At the GGA-PBEsol level, rhombohedral ZnMgO2 (R-3m) (+1.5% biaxial strain in the (0001) plane) shows a cell parameter a of 3.051 Å, a lattice parameter c of 14.48 Å, a ρ of 5.192 g/cm³, an average distance from each atom to its closest neighbor of 2.127 Å, a shortest O nearest-neighbour distance of 2.119 Å and a distance from O to its farthest first-shell neighbor of 2.152 Å.